Computed values

Y2Pd4ZnSi3 (P-4m2), Au substituting for Zn, 1 in 4 | DFT-r2SCAN | lattice parameter a: 4.162 angstrom | cell length c: 10.07 angstrom | average nearest-neighbor distance at the 4-coordinate dopant site: 2.625 angstrom | atomic volume change ΔΩ/Ω_0: 0.759 %
CuBaSe2, film with its surfaces parallel to the (001) planes, thickness t ≈ 9 Å (ordered-cell indices) | DFT-PBEsol | lattice parameter a: 4.559 angstrom | mean nearest-neighbour distance: 2.630 angstrom | thickness d from the bottommost to the topmost atom: 6.822 angstrom
TaNb2C3 (C2/m), O substituting for C (site 1 of 2), 1 in 18 | DFT-r2SCAN | lattice parameter a: 5.483 angstrom | lattice constant b: 9.501 angstrom | cell length c: 5.490 angstrom | average nearest-neighbor distance at the 6-coordinate dopant site: 2.375 angstrom | atomic volume change ΔΩ/Ω_0: 0.309 %
FeRuTaSc (F-43m), W-for-Ta substitution (W_Ta), site fraction 1/8 | DFT-r2SCAN | lattice parameter a: 6.227 angstrom | average nearest-neighbor distance at the 8-coordinate dopant site: 2.668 angstrom | atomic volume change ΔΩ/Ω_0: -0.353 %
La2AsSe (Pmmn), Ge substituting for As, 1 in 8 | DFT-r2SCAN | lattice parameter a: 4.358 angstrom | lattice constant b: 6.156 angstrom | cell length c: 8.731 angstrom | average nearest-neighbor distance at the 6-coordinate dopant site: 3.036 angstrom | atomic volume change ΔΩ/Ω_0: 0.457 %
Ga2PdPtCa (I-4m2), Al-for-Ga substitution (Al_Ga), site fraction 1/10 | DFT-r2SCAN | lattice parameter a: 4.226 angstrom | cell length c: 10.47 angstrom | average nearest-neighbor distance at the 5-coordinate dopant site: 2.485 angstrom | atomic volume change ΔΩ/Ω_0: 0.280 %
stibnite Sb2S3 (Pnma), Cd-for-Sb substitution (Cd_Sb) (3-fold site), site fraction 1/16 | r2SCAN+D3(BJ) | lattice parameter a: 11.55 angstrom | lattice constant b: 3.842 angstrom | cell length c: 10.92 angstrom | average nearest-neighbor distance at the 3-coordinate dopant site: 2.644 angstrom | atomic volume change ΔΩ/Ω_0: -1.526 %
Al2Mo3C (P4_132), Na-for-Mo substitution (Na_Mo), site fraction 1/12 | DFT-r2SCAN | lattice parameter a: 6.885 angstrom | average nearest-neighbor distance at the 2-coordinate dopant site: 2.277 angstrom | atomic volume change ΔΩ/Ω_0: 1.407 %
In2ZnSe4, Cu-for-Zn substitution (Cu_Zn) in a sheet, site fraction 1/4 | DFT-r2SCAN | lattice parameter a: 4.036 angstrom | thickness d from the bottommost to the topmost atom: 10.07 angstrom | average nearest-neighbor distance at the 3-coordinate dopant site: 2.373 angstrom | ΔA_atom/A_atom: -1.065 %
MnPd4 (I4/m) | DFT-r2SCAN (remark: not the ground state) | lattice parameter a: 6.158 angstrom | cell length c: 3.945 angstrom | density: 10.67 g/cc | mean nearest-neighbour distance: 2.743 angstrom | min. internuclear distance: 2.743 angstrom
CuPd3Ba4 (Pmm2), Li-for-Pd substitution (Li_Pd) (site 1 of 3), site fraction 1/12 | DFT-r2SCAN | lattice parameter a: 4.500 angstrom | lattice constant b: 4.678 angstrom | cell length c: 12.03 angstrom | average nearest-neighbor distance at the 2-coordinate dopant site: 2.639 angstrom | atomic volume change ΔΩ/Ω_0: 1.688 %
Ta6NbMo (Cmmm), Cr substituting for Mo, 1 in 4 | DFT-r2SCAN | lattice parameter a: 6.593 angstrom | lattice constant b: 9.278 angstrom | cell length c: 4.603 angstrom | average nearest-neighbor distance at the 8-coordinate dopant site: 2.786 angstrom | atomic volume change ΔΩ/Ω_0: -0.646 %
3R-InCuO2, Ir-for-In substitution (Ir_In), site fraction 1/7 | DFT-r2SCAN | lattice parameter a: 3.295 angstrom | cell length c: 17.28 angstrom | average nearest-neighbor distance at the 6-coordinate dopant site: 2.082 angstrom | atomic volume change ΔΩ/Ω_0: -1.542 %
TlCs2Sb (Imm2), Si-for-Sb substitution (Si_Sb), site fraction 1/9 | DFT-r2SCAN | lattice parameter a: 4.658 angstrom | lattice constant b: 6.379 angstrom | cell length c: 12.25 angstrom | average nearest-neighbor distance at the 2-coordinate dopant site: 2.670 angstrom | atomic volume change ΔΩ/Ω_0: -0.862 %
AlSc2Si2 (C2/m) | DFT-r2SCAN | lattice parameter a: 6.765 angstrom | lattice constant b: 8.076 angstrom | cell length c: 3.935 angstrom
CuNiLa2Si4 (C2) | DFT-r2SCAN | lattice parameter a: 4.250 angstrom | lattice constant b: 16.78 angstrom | cell length c: 4.112 angstrom
Rb4Cl3Br (I4/mmm), K substituting for Rb (next to 2 Br and 4 Cl), 1 in 16 | DFT-r2SCAN | lattice parameter a: 6.682 angstrom | cell length c: 13.35 angstrom | average nearest-neighbor distance at the 6-coordinate dopant site: 3.274 angstrom | atomic volume change ΔΩ/Ω_0: -0.847 %
TcBr3 (Pmmn), W substituting for Tc, 25% W | r2SCAN+rVV10 | lattice parameter a: 5.808 angstrom | lattice constant b: 11.30 angstrom | cell length c: 6.564 angstrom | average nearest-neighbor distance at the 7-coordinate dopant site: 2.545 angstrom | atomic volume change ΔΩ/Ω_0: 1.973 %
chalcostibite CuSbS2, W-for-Cu substitution (W_Cu), site fraction 1/8 | DFT-r2SCAN | lattice parameter a: 6.189 angstrom | lattice constant b: 3.806 angstrom | cell length c: 14.23 angstrom | average nearest-neighbor distance at the 4-coordinate dopant site: 2.392 angstrom | atomic volume change ΔΩ/Ω_0: -0.275 %
Sn3Rh2RuMg3 (P-62m) | DFT-r2SCAN | lattice parameter a: 7.539 angstrom | cell length c: 3.272 angstrom | density: 7.587 g/cc | mean nearest-neighbour distance: 2.757 angstrom | min. internuclear distance: 2.705 angstrom
2H delafossite AlAgO2, In-for-Ag substitution (In_Ag), In doping level: 25% | DFT-r2SCAN | lattice parameter a: 2.884 angstrom | cell length c: 12.41 angstrom | average nearest-neighbor distance at the 2-coordinate dopant site: 2.265 angstrom | atomic volume change ΔΩ/Ω_0: 1.666 %
BiSrBaSbO6 (R3), La-for-Ba substitution (La_Ba), site fraction 1/4 | DFT-r2SCAN | lattice parameter a: 6.055 angstrom | cell length c: 14.50 angstrom | average nearest-neighbor distance at the 3-coordinate dopant site: 2.402 angstrom | atomic volume change ΔΩ/Ω_0: 0.362 %
AlZnCuY3Mg3 (P-6), La-for-Y substitution (La_Y), site fraction 1/9 | DFT-r2SCAN | lattice parameter a: 7.512 angstrom | cell length c: 4.220 angstrom | average nearest-neighbor distance at the 11-coordinate dopant site: 3.306 angstrom | atomic volume change ΔΩ/Ω_0: 1.475 %
Hg2Cd2SeTe3 (Pm), Ag-for-Cd substitution (Ag_Cd) (next to 1 Se and 3 Te), site fraction 1/8 | DFT-r2SCAN | lattice parameter a: 7.921 angstrom | lattice constant b: 4.536 angstrom | cell length c: 7.918 angstrom | average nearest-neighbor distance at the 4-coordinate dopant site: 2.737 angstrom | atomic volume change ΔΩ/Ω_0: -0.904 %
LiCe2O3H (Immm) | DFT-PBEsol | lattice parameter a: 3.447 angstrom | lattice constant b: 3.677 angstrom | cell length c: 12.40 angstrom | density: 7.106 g/cc | mean nearest-neighbour distance: 2.036 angstrom | min. internuclear distance: 1.723 angstrom
IrTe6I3 (R-3c), Fe-for-Ir substitution (Fe_Ir), site fraction 1/4 | r2SCAN+rVV10 | lattice parameter a: 15.51 angstrom | cell length c: 9.969 angstrom | average nearest-neighbor distance at the 6-coordinate dopant site: 2.674 angstrom | atomic volume change ΔΩ/Ω_0: -0.228 %
Pt2MoSi3 (Pmc2_1), Cu-for-Pt substitution (Cu_Pt) (10-fold site), site fraction 1/8 | DFT-r2SCAN | lattice parameter a: 3.463 angstrom | lattice constant b: 9.195 angstrom | cell length c: 5.503 angstrom | average nearest-neighbor distance at the 10-coordinate dopant site: 2.638 angstrom | atomic volume change ΔΩ/Ω_0: -0.759 %
SnHfS2Te2 (P-3m1), I-for-S substitution (I_S), site fraction 1/8 | r2SCAN+D3(BJ) | lattice parameter a: 3.847 angstrom | cell length c: 13.03 angstrom | average nearest-neighbor distance at the 3-coordinate dopant site: 3.039 angstrom | atomic volume change ΔΩ/Ω_0: 5.663 %
Sn2Zn3MgO8 (C2/m), F-for-O substitution (F_O) (next to 1 Mg, 2 Sn and 1 Zn), site fraction 1/16 | DFT-r2SCAN | lattice parameter a: 10.56 angstrom | lattice constant b: 6.290 angstrom | cell length c: 6.055 angstrom | average nearest-neighbor distance at the 4-coordinate dopant site: 2.242 angstrom | atomic volume change ΔΩ/Ω_0: 2.505 %
Sn3AlZn4Ba2 (C222), Cu-for-Zn substitution (Cu_Zn) (site 2 of 3), site fraction 1/12 | DFT-r2SCAN | lattice parameter a: 6.565 angstrom | lattice constant b: 6.568 angstrom | cell length c: 11.36 angstrom | average nearest-neighbor distance at the 4-coordinate dopant site: 2.694 angstrom | atomic volume change ΔΩ/Ω_0: -0.673 %
Ga4In4As3Sb5 (Pmm2), Se-for-As substitution (Se_As) (site 3 of 3), site fraction 1/6 | DFT-r2SCAN | lattice parameter a: 4.402 angstrom | lattice constant b: 4.394 angstrom | average nearest-neighbor distance at the 4-coordinate dopant site: 2.706 angstrom | atomic volume change ΔΩ/Ω_0: 1.135 %
Pt2VS6 (P-3m1) | r2SCAN+rVV10 | lattice parameter a: 3.484 angstrom | cell length c: 15.86 angstrom